compound  symmetry  theory  result
neptunocene (C16H16Np)  -  r2SCAN+rVV10  formation energy -0.04 eV per atom
SrFe2O4  P21/m  r2SCAN+U shifted to the HSE06 gap  static index of refraction (electronic only) 2.09; high-frequency relative permittivity 4.38; real part of the complex refractive index at 589 nm 2.18; optical birefringence (λ → ∞) 0.095; optical anisotropy Δn (589 nm) 0.135; Abbe's number 15
C6H2F4  C2/c  r2SCAN+rVV10  CB effective mass me* at 19° from the a* direction 1.5 m0; electron effective mass me* at 19° from c 2.4 m0; electron effective mass along b 17 m0
SrCaMnTe3  Cmcm, #63  r2SCAN+rVV10 shifted to the HSE06 gap  calculated absorption onset energy minus bandgap 0.46 eV; threshold energy for direct absorption of 10 per micrometer 2.83 eV; linear absorption coefficient (direct transitions, 589 nm) 0.00 per μm; photovoltaic efficiency limit of a 0.5 μm film from direct optical transitions 10.4 %
Cs(UO2)2(C2O4)2(OH)·H2O  P21/m  HSE06  calculated E_gap 4.28 eV
K2NiPt3O6  R-3m, #166  r2SCAN+U  calculated full band gap of the gapped spin channel 2.76 eV
Zr2ON2  P1  r2SCAN  volume 13.1 Å³ per atom
AgAu7In2Sn2  I4/mmm, #139  r2SCAN  real permittivity ε′ at 633 nm -25; absorptive part ε2 of the complex permittivity for 633 nm light 15
Li3Ni3MnO8  P-1, #2  r2SCAN+U  conduction-band effective mass 5.10 m0
Cu6OF11  P1, #1  r2SCAN  single-crystal elastic constant C11 137 GPa; single-crystal elastic constant C12 84.5 GPa; single-crystal elastic constant C13 82.3 GPa; single-crystal elastic constant C22 189 GPa; single-crystal elastic constant C23 29.6 GPa; single-crystal elastic constant C33 209 GPa
FeRuRhGe  F-43m, #216  r2SCAN + spin-orbit coupling  μ₀M_spin 1.00 T
Na2Cr2AsS6  C2/m, #12  HSE06  calculated direct gap Eg^dir 1.74 eV